DFT results

## Si(100)-(2×1), with one H on each dimer atom, tricarbonyl(trimethylenemethane)ruthenium adsorbed on a full inhibitor layer of butylphosphonic acid (bound by BuPO3H2 + H* → PC4H10O3* + H2; 5.1 per nm²), less one molecule per cell,, 1.18 nm² cell
r2SCAN+rVV10 results
smallest separation between an C atom of the molecule and an H atom of an inhibitor: 2.71 Å
height of the precursor's Ru relative to the undisturbed layer's topmost non-H atom: 1.3 Å

## gas-phase dissociation WOCl4(PMe3) → WCl4(PMe3) + O
ωB97M-V//ωB97X-D3(BJ) results
remark: not checked against measurements
bond dissociation energy at 0 K: 5.25 eV

## Al substituting for Ga at the 180° domain wall on (21-30) in wurtzite GaN, an IDB* with a kink every 2½ cells, whose step moves those kinks, charge 0, one defect per 87 Å² of wall
PBEsol on r2SCAN+rVV10 geometries results
remark: not checked against measurements
binding energy of the defect to the domain wall, positive for attraction: 0.055 eV
absolute energy difference between the two domains: 0.000 eV

## AuCu3-type ScPd3
r2SCAN results
remark: not checked against measurements
combined area of the spin-up and spin-down Fermi surfaces: 25.6 Å⁻²
average carrier speed at the Fermi level: 5.86 ×10⁵ m/s
DOS at EF: 0.617 states/(eV atom)

## reduced-density amorphous InGaZnO4 (ρ = 5.53 g cm⁻³), O atom (bonded to 3 In and 1 Zn at 2.00 to 2.17 Å), defect-free, quenched sample 1
r2SCAN with semicore states results
remark: such values missed their lab check; a learned potential made the glass; the sign means little, as η is near 1
¹⁷O quadrupolar coupling constant C_Q: -1.71 MHz

## β-Si3N4 (P63/m), Pb on Si's site, net spin 0 μB at charge 0 and 1 μB at charge -1
r2SCAN results
remark: one charge is never the lowest (negative U); such values missed their lab check
structural relaxation energy of the q = 0 state from the atomic positions of the q = -1 state: 0.94 eV
S (q = 0, from the q = -1 geometry): 17
1D effective phonon energy ħΩ, charge 0, 0/-1 CCD: 47 meV
structural relaxation energy of the q = -1 state from the atomic positions of the q = 0 state: 0.90 eV
S (q = -1, from the q = 0 geometry): 18
1D effective phonon energy ħΩ, charge -1, 0/-1 CCD: 43 meV

## otherwise hydrogen-terminated Ge(110) surface, band of the Si-H stretch of SiH bonded to two Cl and Ge (one mode per cell) at the reacting site after the step SiH2Cl2(g) → SiHCl2* + H* (at two bonded surface atoms (bare Ge and bare Ge)), 1.4 nm² cell
rev-vdW-DF2 results
remark: the product may have lower forms
harmonic frequency: 2166 cm⁻¹

## the reaction Al(N(CH3)2)2(Me-amd)* → Al(N(CH3)2)(Me-amd)* + N(CH3)2* on Al/Ir-terminated IrAl(110), Me-amd: N,N'-dimethylacetamidinate
optB88-vdW//rev-vdW-DF2 results
remark: the same calculation in rev-vdW-DF2 missed its lab check
ETS − EIS, with the adsorbed reactant as initial state: 1.02 eV
apparent activation barrier, referenced to the gas-phase reactant: -2.00 eV

## rock-salt zirconium(III) nitride
r2SCAN + SOC results
remark: not checked against measurements
G/A (ballistic) across (001): 1.05 ×10¹⁵ S/m²
G/A (ballistic) across (110): 1.13 ×10¹⁵ S/m²
G/A (ballistic) across (111): 1.16 ×10¹⁵ S/m²
average Sharvin conductance per unit area over all plane orientations: 1.12 ×10¹⁵ S/m²

## scission of surface-bound CCNH2 into surface-bound CNH2 and a carbon adatom on Co(0001)
optB88-vdW//rev-vdW-DF2 results
remark: not checked against measurements
ΔrE for separately adsorbed species: 0.13 eV

## PtAl2 (platinum dialuminide) (Fm-3m, cubic), fluorite-type structure, in tension along [100], other stresses relaxed
r2SCAN results
remark: past the first instability in r2SCAN
transverse strain along [010] at 55% tensile strain: -12.4 %
transverse strain along [010] at 57.5% tensile strain: -12.6 %
transverse strain along [010] at 60% tensile strain: -12.9 %
transverse strain along [010] at 62.5% tensile strain: -13.1 %

## the reaction CH2CCCCH2* → CH2CC* + CH2C* on Sc/Si-terminated ScSi(010) (axes c < a < b)
rev-vdW-DF2 results
r‡(C–C), breaking bond: 2.11 Å
absolute value of the transition-state imaginary frequency, frozen slab: 292 cm⁻¹
q_Bader(ads) at the TS: -2.79 e
ΔZPE‡ (forward): -0.08 eV

## baddeleyite-type hafnium(IV) oxide, H interstitial, charge 0, spin 1/2, about C1 symmetry, nucleus: H with 1 O at 1.80 Å and 2 Hf at 2.13 to 2.50 Å, part of the defect and with the most spin
HSE06 results
remark: this charge is never the stable one
isotropic hyperfine constant a of the ¹H nucleus: 1123 MHz
axial component b of the ¹H hyperfine tensor (with A∥ = a + 2b): 6.33 MHz
local spin population from Voronoi analysis: 0.607 electrons
spin-up minus spin-down s occupation in the atom's PAW sphere: 0.297 electrons
p contribution to the site's PAW-sphere spin magnetisation: 0.003 electrons

## antiparallel HfS2/GaS heterobilayer with AbbA BaC stacking (HfS2 on top), sites lettered from the bottom, anions in capitals, strained to a common lattice
r2SCAN+rVV10 results
remark: not checked against measurements
valence-band maximum (VBM) energy referenced to the upper vacuum level, at a fraction 0.20 of the path from Γ to K: -6.360 eV
projected weight of the highest-energy valence band state on layer 1 from the bottom: 89 %
projected weight of the highest-energy valence band state on layer 2 from the bottom: 11 %
M-valley conduction band edge Ec relative to the vacuum level on the upper side: -5.155 eV
proportion of the conduction-band-edge state localised in layer 1 from the bottom: 1 %
proportion of the conduction-band-edge state localised in layer 2 from the bottom: 99 %

## Cu (Fm-3m), Mn on Cu's site, 108-site supercell
r2SCAN results
μ(Mn): 3.93 μ_B

## cubic indium monophosphide (F-43m, cubic), H interstitial, in its lowest form at each charge
r2SCAN results
relaxation volume in charge state -1 with the Fermi level at the valence band maximum: 0.8 Å³
trace of the relaxation volume tensor for q = -1, EF at the CBM: -12.8 Å³
dΔE_f/dε for (001) in-plane biaxial strain (positive in tension), q = -1, εF = 0 at the VBM: -3 meV/%
dE_f/dε for uniaxial stress ∥ [110] (ε > 0 in tension, q = -1, EF = E_VBM, min. over orientations): -7 meV/%
upper limit over orientations of the formation energy vs. tensile strain slope, uniaxial stress along [110], charge -1, Fermi energy at the valence band edge: 4 meV/%